{"compound": "Hg3ZnSeSTe2", "space_group": "Amm2, #38", "method": "PET-MAD-S 1.6+D3(BJ) (machine-learned potential)", "incompressibility [GPa]": 50}